crystal  system  method  remark  electron affinity (EA) based on the bulk conduction band edge, averaged over the top and bottom surfaces [eV]
unsupported 12-cation-layer HfO$_{2}$ (210) slab cleaved from the antipolar Pbca phase  Miller indices referred to a 10.0 × 5.2 × 5.0 Å cell, clean surface  r2SCAN+rVV10  not checked against measurements; the k-mesh can miss a band edge  1.48